Computed values

Within DFT-r2SCAN, P on Si's site with added H near the interface of HfO2/SiO2 on Si(001) (3.1 Å deep in Si, interface 1, top SiO<sub>2</sub>/Si(001) interface) (remark: one site in one model; the passivant doesn't stay bonded at the defect; this method missed its lab check) is found to have a d(Si-H), q = 0 of 1.487 Å, a harmonic Si-H stretch wavenumber, charge state 0 of 2120 cm-1, an anharmonic Si-H stretch LVM frequency, charge state 0 of 2008 cm-1, a harmonic Si-D stretching-mode wavenumber in the 0 charge state of 1525 cm-1 and a ν<sub>anh</sub>(Si-D), charge 0 of 1468 cm-1.
the gas-phase dissociation Ge(OH)(iPr-amd)⁻ (rearranged) → Ge(iPr-amd)⁻ (rearranged) + OH (iPr-amd: N,N'-diisopropylacetamidinato) was studied in ωB97M-V//ωB97X-D3(BJ) (remark: not checked against measurements; the ion is at best metastable; a dipole-bound anion wouldn't show in this basis), where its dissociation energy (T = 0 K) equals 3.97 eV.
Within PBEsol on HSE06 geometries, the complex formed by a niobium-for-hafnium substitution and a zirconium-for-hafnium substitution in monoclinic HfO<sub>2</sub> (charge 0, spin 1/2, about C1 symmetry, nucleus: Hf with 7 O at 2.04 to 2.26 Å, 3.29 Å from the atom with the most spin) (remark: hardly checked against measurements for such a metal; the isotropic part lacks core polarization) is found to have an isotropic component of the ¹⁷⁷Hf hyperfine tensor of 6.26 MHz and an axial part (A∥ − A<sub>iso</sub>)/2 of the ¹⁷⁷Hf hyperfine tensor of 0.30 MHz.
Within LAK on r2SCAN geometries, an O atom (bonded to 1 In, 1 Ga and 1 Zn; 3.41 Å from the defect) at an O vacancy holding two H (charge +2; as one H on metal and a hydroxyl; the missing O was bonded to 2 Ga and 2 Zn; nearest metals Zn at 1.5 Å, Ga at 1.9 Å, Zn at 2.2 Å, Ga at 2.3 Å and Ga at 3.3 Å) in amorphous In-Ga-Zn-O (In:Ga:Zn = 1:3:2) (remark: such values missed their lab check; a learned potential made the glass) is found to have a C_Q(¹⁷O) of 6.24 MHz.
Within PBE0-D3(BJ)//ωB97X-D3(BJ), an intermediate of the gas-phase ligand exchange Ru(EtCp)(dmpd) + AlCl3 → Ru(EtCp)Cl + Al(dmpd)Cl2 (singlet, with both the old and the new bonds; dmpd: 2,4-dimethylpentadienyl) (remark: not checked against measurements) is found to have an enthalpy minus the summed enthalpies of the isolated reactants, all at 298 K of -64.6 kJ/mol.
the reaction Si3H8* → SiH3SiHSiH3* + H* on Si-terminated CoSi2(111) precovered with 3.6 CO per nm² (1.12 nm² cell) was studied in harmonic transition-state theory on RPBE//rev-vdW-DF2 (remark: any barrier to entering the layer is left out), where its common logarithm of the reaction probability per surface collision from the gas phase at 300 °C, layer blocking not included equals -14.5.
Within r2SCAN+rVV10//rev-vdW-DF2, HCOOH* → HCOO* + H* on Ru(0001) precovered with 9.8 O/nm² (supercell area of 1.02 nm²) (remark: not checked against measurements) is found to have a reaction energy for separately adsorbed reactants and products of -0.38 eV.
Within DFT-r2SCAN, an O atom (bonded to 1 In, 1 Ga and 2 Zn; 3.72 Å from the defect) at an O vacancy holding one H (charge -1; as H on metal; the missing O was bonded to 1 Ga and 2 Zn; nearest metals Zn at 1.2 Å, Zn at 1.8 Å, Ga at 1.9 Å, Zn at 3.3 Å and Ga at 3.8 Å) in a-InGaZnO<sub>4</sub> (low density, 5.53 g/cc) (remark: not checked against measurements; a learned potential made the glass; it may ionize in a larger cell; metals trap two of the electrons, and in HSE06 such forms are almost never as stable as charge +1; without the cell's charged background, about 0.2 eV higher per unit of positive charge; with the core hole its sign may differ) is found to have an initial-state contribution to the O 1s binding energy shift from the average over O atoms in the defect-free film of 0.28 eV and an initial-state chemical shift of the O 1s XPS binding energy from the same atom's defect-free value of -0.11 eV.
Within DFT-r2SCAN, an In atom (neighbours O at 2.14, 2.17, 2.18, 2.24 and 2.27 Å; H at 1.93 Å; nearest metal Zn at 3.19 Å; 1.93 Å from the defect) at an O vacancy with one H 2.2 Å away (charge 0; as H on metal; the missing O was bonded to 2 In and 1 Ga; the metals nearest to the vacant site are Ga at 1.7 Å, In at 2.0 Å, In at 2.4 Å, Ga at 3.4 Å and Zn at 3.5 Å) in amorphous In-Ga-Zn-O (In:Ga:Zn = 3:1:2) (remark: a learned potential made the glass; this form is never the stable one in HSE06) is found to have a spin-up minus spin-down s-electron count in the atomic PAW sphere of 0.008 electrons, a spin-up minus spin-down p occupancy of the atom's PAW sphere of 0.012 electrons and a d-projected spin population within the atomic PAW sphere of 0.006 electrons.
Within r2SCAN+rVV10 on rescaled rev-vdW-DF2 geometries, Si in place of one Ni atom 5.2 Å below the ferromagnetic Ni(100) surface (remark: the same calculation in rev-vdW-DF2 missed its lab check on pure metals) is found to have an incorporation energy of Si in place of Ni with respect to crystalline Si and ferromagnetic crystalline Ni of -1.56 eV.
Within r2SCAN+rVV10, a free-standing (0001) film of 4 cation layers cut from hexagonal (P-3m1) La2O3 (indexed on a 3.9 × 3.9 × 6.1 Å cell, 2×2 cell, with 3 HCl taken up on each face per 53 Å² cell) (remark: not checked against measurements; the film left that phase as it relaxed, and what it became depends on the search; the phase may yet survive in DFT) is found to have a mean bond length of OH bound to 4 cations (inside the film) of 2.65 Å, a mean Bader charge of OH bound to 4 cations (inside the film) of -0.78 e, a mean bond length of OH bound to 5 cations (inside the film) of 2.71 Å and a mean Bader charge of OH bound to 5 cations (inside the film) of -0.78 e.
Within PBEsol on HSE06 geometries, the complex formed by a sulfur-for-carbon substitution and a vanadium-for-silicon substitution in 4H-SiC [P6<sub>3</sub>mc, no. 186] (4H, q = +1, S = 1, kk configuration (quasi-cubic C and Si sites), C3v symmetry) is found to have a total spin population on the C atoms of 0.17 electrons, a total spin population on the S atoms of 0.06 electrons, a total spin population on the Si atoms of 0.22 electrons and a total spin population on the V atoms of 1.56 electrons.